DFT results

Crystal & Symmetry & Case & Theory & Remark & E$_f$,eff (low T, stoichiometric composition) [eV] \\
\hline
Mo$_3$Al & Pm$\bar{3}$n, no. 223 & antisite Al on the Mo sublattice & r²SCAN + dilute-defect thermodynamics & not checked against measurements & 1.38 \\
HfSi & Pnma & interstitial Hf, having pushed one Si off its site & r²SCAN + dilute-defect thermodynamics & not checked against measurements & 8.15 \\
Ti$_5$Si$_3$ & P6$_3$/mcm, no. 193 & antisite Ti on the Si sublattice & RPBE + dilute-defect thermodynamics & not checked against measurements & 1.46 \\
Al$_3$V & I4/mmm, no. 139 & Al self-interstitial, tetragonal D0_22-ordered, space group I4/mmm (No. 139) & PBEsol + dilute-defect thermodynamics & not checked against measurements; a host atom left its site as it relaxed; may not be converged with the cell's size & 5.04 \\
Al$_8$Mo$_3$ & C2/m, no. 12 & Al vacancy, Al at 4i, first-shell neighbor Al at d = 2.65 Å, monoclinic angle 101° & RPBE + dilute-defect thermodynamics & not checked against measurements & 1.94 \\
TiSi$_2$ & Cmcm, no. 63 & Ti self-interstitial, with one Si atom displaced off-site & PBEsol + dilute-defect thermodynamics & not checked against measurements & 6.02 \\
Ni3Si & Pm-3m & Ni vacancy & RPBE + dilute-defect thermodynamics & not checked against measurements & 1.34 \\
TiSi & Pnma & Si vacancy & PBEsol + dilute-defect thermodynamics & not checked against measurements & 2.35 \\
Al$_2$Ca & Fd$\bar{3}$m, no. 227 & Ca vacancy & RPBE + dilute-defect thermodynamics & not checked against measurements & 1.34 \\
Al$_5$Mo & R$\bar{3}$c, no. 167 & Mo vacancy & r²SCAN + dilute-defect thermodynamics & not checked against measurements & 1.26 \\
PdSi & Pnma, no. 62 & antisite Pd on the Si sublattice & RPBE + dilute-defect thermodynamics & not checked against measurements & 1.60 \\
NiSi2 & Fm-3m & Ni on Si's site & RPBE + dilute-defect thermodynamics & not checked against measurements; the real crystal may never be dilute in its defects & 1.01 \\